DFT results

compound	system	method	remark	activation barrier from the adsorbed reactant [eV]
decomposition of surface-bound CH3CH2OH to surface-bound CH2CH2OH and H on Ir(111) with 2.9 coadsorbed CH2CHCH2 per nm²	surface cell area 1.03 nm²	RPBE//rev-vdW-DF2	the reactant is unbound in this method, so this means little	1.64